Calculated properties

* GaN, In$_{\mathrm{Ga}}$–Li$_{\mathrm{Ga}}$ center, charge -1, spin 1/2, about Cs symmetry: DD-PBE0 on HSE06 geometries sum of Ga atomic spin populations -0.02 electrons, sum of In atomic spin populations 0.00 electrons, sum of Li atomic spin populations 0.02 electrons, sum of N atomic spin populations 1.00 electrons
* monoclinic InGaZnO$_{4}$ [No. 10], Li$_{\mathrm{Zn}}$–Zn$_{\mathrm{Ga}}$ center, Ga and Zn ordered in rows, charge +1, spin 3/2, about C1 symmetry: PBEsol on HSE06 geometries sum of Ga atomic spin populations -0.03 electrons, sum of In atomic spin populations -0.01 electrons, sum of Li atomic spin populations -0.01 electrons, sum of O atomic spin populations 2.79 electrons, sum of Zn atomic spin populations 0.24 electrons
* beta-Ga$_{2}$O$_{3}$ [No. 12], Si$_{\mathrm{Ga}}$–Zn$_{\mathrm{Ga}}$ center, charge +1, spin 1/2, on the Ga site with 4 O at a mean 1.84 Å and the Ga site with 4 O at a mean 1.84 Å, about C1 symmetry: HSE06 sum of Ga atomic spin populations -0.02 electrons, sum of O atomic spin populations 1.02 electrons, sum of Si atomic spin populations 0.00 electrons, sum of Zn atomic spin populations 0.00 electrons